DFT results

Crystal  Space group  System  Theory  Remark  Result
B3-type ZnO with cation-site occupancies of 25% Li and 25% Al  -  zero pressure, one Zn₂₄Li₁₂Al₁₂O₄₈ SQS  LDA  not checked against measurements  unit-cell parameter a 4.386 Å
SiC  F4̄3m  Ti_Si at the Si core of the 30° Shockley partial dislocation, Burgers vector 1/6⟨112⟩, line along ⟨110⟩, glide plane (111), core structure: glide set, with its core atoms paired along the line, one defect per 12.3 Å of line  r2SCAN  this method missed its lab check in Si  defect–dislocation interaction energy at defect charge q = 0, with attraction counted as positive 0.64 eV
Ge(111) bearing one H per top Ge atom, following adsorption of 0.8 HF per nm²  -  removal of one surface atom as GeF(g), simulation cell with a 1.25 nm² cross-section parallel to the surface  RPBE//r²SCAN+rVV10  not checked against measurements; a rebuilt layer, which a real surface needn't reach; an upper bound  removal energy at the easiest site found, with any ligands taken from the surface 3.65 eV
hexagonal La₂O₃  P3̄m1  defect pair of a substitutional strontium impurity at the lanthanum site and a substitutional zirconium impurity at the lanthanum site, lowest formation energy configuration for each q  DD-r²SCAN  not checked against measurements  Ω_rel at q = 0 -6.2 Å3; formation energy sensitivity to equibiaxial tensile strain in the (001) plane for the defect with charge 0, ∂E_form/∂ε 105 meV/%; lowest slope of formation energy vs. tensile strain among defect orientations, uniaxial stress along [100], charge 0 -20 meV/%; strain derivative of the defect formation energy for uniaxial stress along [100] (tensile strain positive), charge state 0, maximum over defect orientations 41 meV/%
NiF2(110)  -  reaction Ni* + 2 F* + 2 H2(g) → Ni vacancy + NiH2(g) + 2 HF(g) at a top Ni atom (originally bonded to 5 F), 1.20 nm² cell  r²SCAN+rVV10  this method missed its lab check on which materials etch; another spin state is close in energy  overall reaction energy per removed atom 7.59 eV
the reaction SiBrCH3* → SiCH3* + Br* on W(110)  -  -  rev-vdW-DF2  not checked against measurements  energy change of the surface reaction, each species adsorbed on its own -4.18 eV
the gas-phase ligand exchange TiH3I + AlH3 → TiH4 + AlH2I  -  -  PBE0-D3(BJ)//ωB97X-D3(BJ)  not checked against measurements  heat of reaction ΔH at 298 K 46.1 kJ/mol
In-Ga-Zn oxide (amorphous, 5:1:6 metal atomic ratio)  -  O atom (of a hydroxyl; neighbours Zn at 2.05 Å (which has 4 O), In at 2.18 Å (6 O), In at 2.22 Å (5 O); H at 1.020 Å; 1.02 Å from the defect) at interstitial H (charge +1; as a hydroxyl; nearest metals Zn at 2.2 Å, In at 2.5 Å, Zn at 2.5 Å, In at 2.5 Å and In at 2.6 Å)  HSE06 ΔSCF on r²SCAN geometries  a learned potential made the glass; without the cell's charged background, about 0.2 eV higher per unit of positive charge  XPS chemical shift ΔE_b of the O 1s level relative to its mean in the defect-free film 0.87 eV
Fe diffusion in the Cu bulk  -  -  PBEsol  the same calculation in r2SCAN missed its lab check  total activation energy for diffusion 2.17 eV
electrode reaction [Ni(NH₃)₃(H₂O)₃]³⁺ + e⁻ ⇄ [Ni(NH₃)₃(H₂O)₃]²⁺ (aqueous)  -  -  LC-ωPBE-D3(BJ)/SMD//B3LYP-D4 with no outer waters and a literature proton hydration energy  the same calculation in ωB97M-V/SMD missed its lab check; the method's mean absolute error on like measurements is 0.44 V  E⁰ vs. standard hydrogen electrode 2.25 V
pristine molybdenum (110) substrate  -  surface Mo atom (bonded to 10 Mo, and to 2 C and Co of the adsorbate; 0.2 Å above the adsorbate-free surface's top heavy atom) beside intact adsorbed dicobalt hexacarbonyl tert-butylacetylene, at a coverage of 0.65/nm²  RPBE ΔSCF on r²SCAN+rVV10 geometries  its lab check passed, but had no case like this; partly dissociated, with a bond stretched by over 18%  binding energy of the Mo 3d5/2 photoemission line (zero at the Fermi level, calibrated using one measured line) 227.94 eV; Mo 3d5/2 relative binding energy (substrate line set to zero) 0.04 eV
the reaction Ru(cyclo[CH2CHCHCHCHCH])(PhEt)* → Ru(PhEt)* + cyclo[CH2CHCHCHCHCH]* on Ru(10-15)  -  PhEt: ethylbenzene  r²SCAN+rVV10//rev-vdW-DF2  the same calculation in rev-vdW-DF2 missed its lab check; an adsorbate's ring lies on the surface, and has nearly left its metal  energy barrier for the surface reaction from the adsorbed initial state 0.33 eV
isolated W adatom on strained Rh(111) (in-plane ε_xx = ε_yy = −1.5%)  -  -  PBEsol  -  shortest interatomic distance to Rh at the top of the lowest hopping barrier 2.24 Å; saddle-point height over the outermost atom of the clean surface, lowest-energy hopping path 1.69 Å; net Bader charge at the saddle point of the lowest-energy hopping path 0.71 e; absolute Hirshfeld spin moment of the adatom at the saddle point of the easiest hop 0.00 Bohr magnetons
NH₂/NH-terminated β-Si₃N₄(0001) (6.0 and 6.0 nm⁻², respectively)  -  reaction N-H* + SnMe4 → N-SnMe3* + CH4 (first ligand exchange), calculated in a cell of 1.50 square nanometers  HSE06-D3(BJ)//r²SCAN+rVV10  not checked against measurements  reactant adsorption energy (negative if bound) -0.56 eV; reaction energy with reactants and products at infinite separation -0.75 eV; net energy change for adsorption plus surface reaction, starting from separated reactants and excluding product desorption -0.93 eV; desorption energy of the gaseous byproduct 0.18 eV
amorphous In-Ga-Zn oxide (In:Ga:Zn = 2:3:1)  -  O atom (bonded to 2 In and 2 Ga at 1.88 to 2.26 Å), defect-free, quenched sample 3  HSE06 on r²SCAN geometries  such values missed their lab check; a learned potential made the glass  ¹⁷O quadrupolar coupling constant C_Q 3.00 MHz
nitrided SiO₂ on the 4H-SiC{0001} faces  -  C atom (bonded to 4 Si at 1.86 to 2.00 Å; 2.8 Å from the defect's centre; 1.3 Å into the 4H-SiC from the interface at the Si face (0001) of 4H-SiC) at interstitial H (charge -1; 1.5 Å into the amorphous SiO2 from the interface at the Si face (0001) of 4H-SiC) in a stack  HSE06 ΔSCF  atoms' shifts narrowly missed their lab check; one small model of the interface; includes a wider rearrangement of the stack; atoms move off their sites  XPS binding-energy shift of C 1s from the same atom's defect-free value 0.50 eV